Calculated properties

1. IrPt3 [Pm-3m], neutral H interstitial, 32-atom cell: HISS density of states within about 0.4 eV of the Fermi energy 0.886 states/eV per atom